Computed values

Within r2SCAN, CrMn6GaN2 (P4/mmm) is found to have a bulk modulus of 123 GPa.
Within r2SCAN+rVV10, Ca1 La1 Rh1 (R-3m) is found to have a bulk modulus of 29 GPa.